## orthorhombic Ga$_2$AlMo$_3$Sb$_3$ (#42)
r2SCAN+SOC results
volume: 17.2 Å³ per atom

## tetragonal RbCsGeBr$_3$Cl (#107)
HISS results
volume: 37.4 Å³ per atom

## tetragonal V$_2$ScYO$_8$ (#82), -1.5% equibiaxial strain in (001)
PBEsol results
volume: 10.8 Å³ per atom

## tetragonal Ac$_2$NOCl (#119)
PBEsol results
volume: 23.2 Å³ per atom

## orthorhombic TiAg$_2$Na$_2$S$_4$ (#21)
HSE12s+SOC results
volume: 24.8 Å³ per atom

## orthorhombic PtAu (#59)
PBEsol results
volume: 16.0 Å³ per atom

## tetragonal Rb$_2$TeO$_2$F$_4$ (#87), -2.4% axial strain in the [001] direction
MS-PBEl results
volume: 21.3 Å³ per atom

## rhombohedral Pb$_7$S$_2$Se$_2$Te$_3$ (#166)
r²SCAN results
volume: 30.8 Å³ per atom